DFT results

Formula; System; Theory; Remark; Switching barrier [meV per 5-atom cell]
monolayer In2S3 in the α-In2Se3 structure; εxx = εyy = -2%, uniform P → −P switching in a fixed cell; DFT (LDA); not checked against measurements; 14.89
monolayer Ga2S3 in the α-In2Se3 structure; εxx = εyy = +4%, uniform P → −P switching in a fixed cell; DFT (r2SCAN); not checked against measurements; 14.71